compound, case, method, remark, result
an O vacancy in amorphous In-Ga-Zn oxide (In:Ga:Zn = 2:1:1), "Fermi level at the conduction band minimum, against ½O2", DD-PBE0, a learned potential made the glass; not checked against measurements, standard deviation over sites of the formation energy (charge +2) 0.71 eV
F-for-O substitution in amorphous In-Ga oxide with 1 In to every 5 Ga, "Fermi level at the conduction band minimum, against ½F2 and ½O2", DD-PBE0, a learned potential made the glass; not checked against measurements, standard deviation over sites of the formation energy (charge +1) 0.47 eV